{"formula": "hafnium zirconium nitride HfZrN2", "sg": "P-6m2", "xc": "PBE", "density of states within about 0.2 eV of the Fermi level [states/eV per atom]": 0.281, "mean Fermi velocity [10⁵ m/s]": 5.673}
{"formula": "AsAuClLi", "sg": "Pmmn", "xc": "r2SCAN+SOC", "remark": "doubtful: the k-mesh, or the interpolation on it, may be too coarse", "density of states within about 0.2 eV of the Fermi level [states/eV per atom]": 0.132}